DFT results

- Li3LuAt6 in C2, No. 5: HSE06 with independent particles Abbe number on HSE06's bands 16.1, electronic permittivity by independent particles on HSE06's bands 4.46, absorption coefficient at 193 nm on HSE06's bands 94.80 per μm
- YCrO4F in C2/m, No. 12: HSE06 with independent particles Abbe number on HSE06's bands 18.3, electronic permittivity by independent particles on HSE06's bands 3.68, absorption coefficient at 193 nm on HSE06's bands 65.56 per μm
- MnSeO4 in Cmcm, No. 63: HSE06 with independent particles Abbe number on HSE06's bands 41.5, electronic permittivity by independent particles on HSE06's bands 3.03, absorption coefficient at 193 nm on HSE06's bands 13.98 per μm